Calculated properties

According to r2SCAN+rVV10, the reaction Br(g) → Br(surface) on 4H-SiC(11-20) with 7.5 Br per nm² adsorbed onto the initially bare surface (1.07 nm² cell) (remark: this method missed its lab check on metals) has a mean ΔE_rxn from zero up to this coverage of -3.07 eV.

At the HSE06//r2SCAN+rVV10 level, the reaction H(g) → H(surface) on Ge(110), with one H on each top Ge atom, after adsorbing 8.8 H per nm² (1.36 nm² cell) (remark: r2SCAN+rVV10 missed its lab check on metals; a rebuilt layer, which a real surface needn't reach) shows a mean ΔE_rxn from zero up to this coverage of -2.08 eV.